First-principles data

Crystal; System; Method; Remark; Reactant adsorption energy (negative if bound) [eV]; E_rxn (separated products vs. separated reactants) [eV]; Energy of the separated products relative to the separated reactants, at the best site found [eV]; Reaction energy from separated reactants to adsorbed products, before desorption [eV]; Desorption energy of the volatile product [eV]
low-cristobalite SiO2(101) with 4.9 single silanol groups per square nanometre; "reaction O-AlEt2* + NH3 → O-AlEt(NH2)* + C2H6 (co-reactant's ligand exchange; following O-H* + AlEt3 → O-AlEt2* + C2H6; the grafted Al is bonded to one O and one OH of the surface), surface cell area 1.63 nm²"; HSE06-D3(BJ)//r2SCAN+rVV10; not checked against measurements; -1.09; -0.56; -1.26; -0.86; 0.30